Simulation summary

## Sc2RuPt in Fm-3m, (211) surface
r²SCAN results
work function φ: 3.5 eV

## (10-10)-oriented Ni8In4MoTe8 surface in P63/mmc, hexagonal
r2SCAN+rVV10 results
work function φ: 4.4 eV

## YThSi2 in Pmma, (100) surface
r²SCAN results
work function φ: 2.9 eV

## (011)-oriented IrGe surface in Pnma, orthorhombic
r²SCAN results
work function φ: 4.7 eV

## (112)-oriented Ni2TiSn surface in P4/mmm, tetragonal, spin-unpolarized
r²SCAN results
work function φ: 4.0 eV

## (11-22)-oriented HfTi2 surface in P6/mmm, hexagonal
r²SCAN results
work function φ: 3.8 eV

## (170)-oriented CrNiB3 surface in Cmcm, orthorhombic
r²SCAN results
work function φ: 5.1 eV

## (105)-oriented ThRu2Ge2 surface in I4/mmm, tetragonal
r²SCAN results
work function φ: 3.7 eV

## tistarite (dititanium trioxide), (0001) face
PBEsol results
work function φ: 3.1 eV
measured: Ti2O3 (R-3c): work function = 3.9 eV (single crystal, (10-12) face, UHV cleaved)

## CaPd2Ga2 in I4/mmm, (105) surface
PBEsol results
work function φ: 3.6 eV

## Pd2AuPb in P4/mmm, (211) surface
r²SCAN results
work function φ: 4.4 eV

## (103)-oriented SrCu2Si2 surface in I4/mmm, tetragonal
PBEsol results
work function φ: 3.6 eV

## (11-28)-oriented La2NS surface in P63/mmc, hexagonal
r²SCAN results
work function φ: 2.2 eV

## LuPa3N4 in Cmmm, (021) surface
r²SCAN results
work function φ: 2.3 eV

## HfZr2Ni2 in C2/m, (20-1) surface, no spin
r²SCAN results
work function φ: 3.2 eV

## (001)-oriented RbLa2O2 surface in I4/mmm, tetragonal
r2SCAN+rVV10 results
work function φ: 1.6 eV

## (001)-oriented Ta2WC3 surface in Pnma, orthorhombic
r²SCAN results
work function φ: 4.0 eV

## (20-25)-oriented Sc2Fe3Co surface in R-3m, rhombohedral
r²SCAN results
work function φ: 3.5 eV

## (112)-oriented CoGa2Al surface in Cmcm, orthorhombic
r²SCAN results
work function φ: 4.3 eV

## Os4GeSi3 in R-3m, (01-18) surface
r²SCAN results
work function φ: 5.0 eV

## Sc4CoSb4 in P-43m, (100) surface
r²SCAN results
work function φ: 3.9 eV

## (001)-oriented Hf5Pb2H4 surface in I4/mmm, tetragonal
r²SCAN results
work function φ: 4.7 eV

## (001)-oriented Mg2Ti18Al4C15 surface in C2/m, monoclinic
r²SCAN results
work function φ: 4.2 eV

## LuCo2P2 in I4/mmm, (103) surface
r²SCAN results
work function φ: 3.9 eV

## (110)-oriented Th3ReC4 surface in Pmmm, orthorhombic
r2SCAN+rVV10 results
work function φ: 3.5 eV

## (001)-oriented ordered TiGe1.5Si0.5 surface in Pmma, orthorhombic
r²SCAN results
work function φ: 4.2 eV

## (001)-oriented TiSi2-type RuAl2 surface
r²SCAN results
work function φ: 4.5 eV

## (10-11)-oriented La3Th2Si3C surface in P63/mcm, hexagonal
r²SCAN results
work function φ: 2.5 eV

## (201)-oriented Ag13Zn2 surface in P-1, triclinic
r²SCAN results
work function φ: 4.2 eV

## (201)-oriented Zr4ON3 surface in Cmmm, orthorhombic
r²SCAN results
work function φ: 2.0 eV

## (213)-oriented TaRe2 surface in I4/mmm, tetragonal
r²SCAN results
work function φ: 4.4 eV

## (20-21)-oriented Ni6Si2B surface in P-62m, hexagonal, spin-unpolarized
r²SCAN results
work function φ: 4.9 eV